DFT results

* amorphous Y2Si2O7, reaction Si-O + H2O → Si-OH + H-O of one molecule with one Si-O bond, at one 1.7 Å bond picked for a low product, with the attacked Si bonded to 4 O, and the leaving O to 2 Si and 1 Y at angles of 128° and 139° to the bond: PBE0-D3(BJ) on r2SCAN+rVV10 geometries (remark: barely checked against measurements; a learned potential made the glass; other bonds change too; probably about 0.2 eV too low, to judge by coupled cluster on molecules; the search is unsure in glasses with a metal; the highest of 3 saddles; the H passes by way of another atom) reaction barrier measured from the free molecule and the empty glass 1.28 eV
* bare Ru(0001), reaction [C6H15O3Si]* + Hf(NEtMe)4 → NEtMe* + [C6H15O3Si]Hf(NEtMe)3* (Hf(NEtMe)4 = tetrakis(ethylmethylamido)hafnium) at a full inhibitor layer of trimethoxy(propyl)silane (bound by Si(nPr)(OMe)3 → SiC6H15O3* + ½ H2; 1.9 per nm²), 1.57 nm² cell: rev-vdW-DF2//r2SCAN+rVV10 (remark: not checked against measurements) E_TS relative to the separated reactants 2.18 eV, E_TS − E_IS, with the adsorbed state as initial state (IS) 2.94 eV, E(adsorbed products) − E(separated reactants) 0.18 eV
* methyl-terminated amorphous SiO2 with residual OH (2.8 Si-CH3 and 1.4 OH per nm²), a model of SiOCH, reaction O-H* + Ru(EtCp)2 → O-Ru(EtCp)* + EtCpH (Ru(EtCp)2 = bis(ethylcyclopentadienyl)ruthenium) at a full inhibitor layer of methanesulfonic acid (bound by MeSO3H + OH* → CH3SO3* + H2O; 0.7 per nm²), 1.45 nm² periodic slab model: r2SCAN+rVV10 (remark: not checked against measurements; one patch of a glass that a learned potential made; the slab may have a lower form) E_TS relative to the separated reactants 1.78 eV, E_TS − E_IS, with the adsorbed state as initial state (IS) 2.44 eV, transition-state destabilization by the inhibitor (positive if raised), inhibited minus uninhibited surface at their respective best sites 0.60 eV, E(adsorbed products) − E(separated reactants) 0.97 eV, ΔE_rxn (separated reactants → separated products) 2.38 eV
* amorphous Si3N4 film surface with NH2 and NH site densities of 4.3 and 4.3 nm⁻², respectively, reaction [C2H3O2]* + Mo(C6H6)2 → [C2H3O2]Mo(C6H6)* + C6H6 at a full inhibitor layer of acetic acid (bound by AcOH + NH2* → C2H3O2* + NH3; 4.3 per nm²), less one molecule per cell,, 1.16 nm² periodic slab model: optB88-vdW//r2SCAN+rVV10 (remark: not checked against measurements; a structure isn't fully relaxed; from a constrained structure, not a true saddle; its edge-sharing tetrahedra may be unusually reactive; one patch of a glass that a learned potential made; the slab has a lower form; the true top may be higher) E_TS relative to the separated reactants -0.30 eV
* bare molybdenum(110), reaction [C5H7O2]* + MoCl5 → Cl* + [C5H7O2]MoCl4* at a full inhibitor layer of acetylacetone (enol) (bound by Hacac → C5H7O2* + ½ H2; 3.3 per nm²), 1.54 nm² periodic slab model: optB88-vdW//r2SCAN+rVV10 (remark: not checked against measurements; from a constrained structure, not a true saddle) E_TS relative to the separated reactants -0.48 eV
* organosilicate glass (SiCOH) with two methyl groups to three Si (modelled as Si27C18O45H54), reaction Si-CH3 + H2S → Si-SH + CH4 of one molecule with one Si-CH3 bond, at one 1.83 Å bond picked for a low transition state, with the attacked Si bonded to 3 O and 1 C, and the leaving C to 3 H and 1 Si at angles of 111°, 111° and 111° to the bond: rev-vdW-DF2 on r2SCAN+rVV10 geometries (remark: barely checked against measurements; the glass is a bond-switching model; probably about 0.2 eV too low, to judge by coupled cluster on molecules) reaction barrier measured from the free molecule and the empty glass 1.97 eV, E_TS − E(lowest state of the molecule beside the bond) 2.08 eV
* bare copper(111), reaction Ru(dmbd)(CO)3 → Ru(dmbd)(CO)2* + CO* (Ru(dmbd)(CO)3 = tricarbonyl(2,3-dimethylbutadiene)ruthenium) at a full inhibitor layer of acetic acid (bound by AcOH → C2H3O2* + ½ H2; 6.7 per nm²), 1.48 nm² periodic slab model: r2SCAN+rVV10 (remark: not checked against measurements; a higher saddle may lie on the way; a surface atom is drawn up, over an unknown barrier; from a constrained structure, not a true saddle) E_TS relative to the separated reactants 1.87 eV, E_TS − E_IS, with the adsorbed state as initial state (IS) 2.31 eV
* P-doped silica glass (PSG, atomic P/Si = 1/8, Si32P4O74 supercell), reaction Si-O + H2O → Si-OH + H-O of one molecule with one Si-O bond, at one Si–O–P site with a 130° angle, chosen for a low-energy product, scissile bond 1.65 Å, 4 O on the attacked Si, 1 P and 1 Si on the leaving O: PBE0-D3(BJ) on r2SCAN+rVV10 geometries (remark: barely checked against measurements; the glass is a bond-switching model; probably about 0.2 eV too low, to judge by coupled cluster on molecules) reaction barrier measured from the free molecule and the empty glass 0.67 eV, E_TS − E(lowest state of the molecule beside the bond) 1.06 eV
* a-HfO2 with an OH site density of 6.7 sites/nm², reaction Ru(tmm)(CO)3 → Ru(tmm)(CO)2* + CO (Ru(tmm)(CO)3 = tricarbonyl(trimethylenemethane)ruthenium) at a full inhibitor layer of (dimethylamino)trimethylsilane (bound by SiMe3(NMe2) + H* → SiC3H9* + C2H7N; 2.5 per nm²), less one molecule per cell,, 1.19 nm² periodic slab model: HSE06-D3(BJ)//r2SCAN+rVV10 (remark: not checked against measurements; an unconfirmed saddle; one patch of a glass that a learned potential made; the top may be a constrained point on the way into the layer) E_TS relative to the separated reactants 1.07 eV, E_TS − E_IS, with the adsorbed state as initial state (IS) 1.98 eV, transition-state destabilization by the inhibitor (positive if raised), inhibited minus uninhibited surface at their respective best sites 0.36 eV
* pristine (100) surface of TiN, reaction WCl5 → WCl4* + Cl* at a full inhibitor layer of acetylacetone (enol) (bound by Hacac → C5H7O2* + ½ H2; 3.4 per nm²), less one molecule per cell,, 1.78 nm² periodic slab model: r2SCAN+rVV10 (remark: not checked against measurements; from a constrained structure, not a true saddle) E_TS relative to the separated reactants -2.78 eV, E_TS − E_IS, with the adsorbed state as initial state (IS) 0.00 eV, transition-state destabilization by the inhibitor (positive if raised), inhibited minus uninhibited surface at their respective best sites 2.11 eV
* InGaZnO4 (amorphous), reaction Ga-O + H2 → Ga-H + H-O of one molecule with one Ga-O bond, one site selected for a low-lying product, d(Ga–O) = 1.84 Å, attacked Ga with 4 O neighbors, leaving O with 2 Ga and 1 Zn, ∠ at O = 89° and 96° from this bond: r2SCAN on r2SCAN+rVV10 geometries (remark: barely checked against measurements; a learned potential made the glass; probably about 0.2 eV too low, to judge by coupled cluster on molecules; the search is unsure in glasses with a metal; reducing the cations instead may be far more favourable; leaves out any barrier to the bond's final parting) reaction barrier measured from the free molecule and the empty glass 1.72 eV, E_TS − E(lowest state of the molecule beside the bond) 0.69 eV
* organosilicate glass (SiCOH) with CH3/Si = 1/3 (Si30C10O55H30 model), reaction Si-CH3 + HCl → Si-Cl + CH4 of one molecule with one Si-CH3 bond, for one representative 1.83 Å Si–C bond, attacked Si coordinated by 3 O and 1 C, leaving C by 3 H and 1 Si, at 109°, 111° and 112° to the breaking bond: r2SCAN+rVV10 (remark: barely checked against measurements; the glass is a bond-switching model; probably about 0.2 eV too low, to judge by coupled cluster on molecules) reaction barrier measured from the free molecule and the empty glass 1.73 eV, E_TS − E(lowest state of the molecule beside the bond) 1.97 eV